ZrO2(-111) (monoclinic, clean surface), surface Zr atom (bonded to 6 O, and to O of the adsorbate; 1.3 Å below the adsorbate-free surface's top heavy atom) beside intact adsorbed MeOH, at a coverage of 0.75/nm² / PBEsol ΔSCF on r2SCAN+rVV10 geometries (remark: its lab check passed, but had no case like this; its calibration, in a metal, may not carry over; less sure for a transition metal in a compound) / Zr 3d5/2 core-level binding energy (CLBE, from the surface's pre-adsorption vacuum level, aligned to one measured peak): 186.47 eV